formula  space group  case  functional  E$_{vac}$ − E$_{CBM}$ [eV]  measured
Cu6Zn3As4S12  R3  (10-11) surface, ending in Zn over As (out of AsS), S (out of ZnS) and AsS, from the bulk band edges  r²SCAN  3.8  -
Ba$_2$SiP$_2$(010) slab  P2$_1$/c, monoclinic  top layer Ba, then Ba and 2 P, from the bulk band edges  HSE06  1.5  -
Hg$_3$Te$_2$Br$_2$(100) slab  I2$_1$3, cubic  top layer half a layer of Br, then half a layer of Hg, half a layer of Br and Hg, from the bulk band edges  r2SCAN+rVV10  4.8  -
CuGaGeTe$_4$(001) slab  I$\bar{4}$, tetragonal  top layer 2 Te, then CuGe, from the bulk band edges  r2SCAN+rVV10  4.7  -
YAlO3  Cmcm  (010) surface, ending in 2 Al over 2 O, from the bulk band edges  HSE06  1.8  -
BaCuTe$_2$O$_7$(010) slab  Ama2, orthorhombic  top layer Ba, then 2 O, from the bulk band edges  HSE06  2.0  -
BaBOF$_3$(010) slab  P2$_1$/c, monoclinic  top layer F, then Ba, from the bulk band edges  HSE06  -0.3  -
Mg$_3$HgS$_4$(110) slab  P$\bar{4}$3m, cubic  top layer MgHgS$_2$, then Mg$_2$S$_2$, from the bulk band edges  r²SCAN  4.3  -
Y$_2$AgAuS$_4$(0001) slab  P$\bar{6}$m2, hexagonal  top layer half a layer of Ag, then S, from the bulk band edges  HSE06  2.8  -
wurtzite CuI(10$\bar{1}$0) slab  -  top layer CuI, then CuI, from the bulk band edges  HSE06  2.8  CuI (F-43m): electron affinity 2.1 eV
Zr$_2$Sb$_2$S$_7$(010) slab  Imm2, orthorhombic  top layer S, then Sb and 2 S, from the bulk band edges  HSE06  4.8  -
Ag$_2$CdSnTe$_4$(001) slab  I$\bar{4}$2m, tetragonal  top layer half a layer of Ag, then 2 Te, from the bulk band edges  r2SCAN+rVV10  4.7  -
Mg2MnTe3  Cc  (010) surface, ending in MgMnTe2 over Mg2Te2, from the bulk band edges  HSE06  3.0  -
VRhAs(100) slab  Pnma, orthorhombic  top layer V, then Rh, from the bulk band edges  r²SCAN  3.8  -
Zn$_4$Se$_3$S(11$\bar{2}$0) slab  R3m, rhombohedral  top layer Zn$_4$Se$_3$S, then Zn$_4$Se$_3$S, from the bulk band edges  r²SCAN  4.0  -
CuNiCr$_2$O$_8$(112) slab  C2/m, monoclinic  top layer O, then 2 O, O and Cr, from the bulk band edges  HSE06  5.8  -
LiIO3  Pna21  (110) surface, ending in LiO over Li, from the bulk band edges  r²SCAN  2.8  -
Ti2FeNiSb2  R3m  (10-11) surface, ending in Ni over Sb, from the bulk band edges  HSE06  3.0  -
Ga$_2$Se$_5$(10$\bar{1}$) slab  C2/m, monoclinic  top layer half a layer of Se, then Se and Se, from the bulk band edges  r2SCAN+rVV10  4.1  -
La4As2O3S6  Iba2  (100) surface, ending in AsS over S, S and La, from the bulk band edges  HSE06  4.3  -
Cs$_2$PdBi$_2$(130) slab  Cmcm, orthorhombic  top layer Cs, then half a layer of Bi and Cs, from the bulk band edges  r2SCAN+rVV10  1.9  -
Mg2NiTa2O8  C2/c  (100) surface, ending in half a plane of Ni over O, from the bulk band edges  r2SCAN+U  2.3  -
TiSnS$_3$(101) slab  Pnma, orthorhombic  top layer Sn, then S and S, from the bulk band edges  r2SCAN+rVV10  4.5  -
Sr$_2$PdO$_3$(101) slab  Immm, orthorhombic  top layer Sr, then O, from the bulk band edges  r²SCAN  1.7  -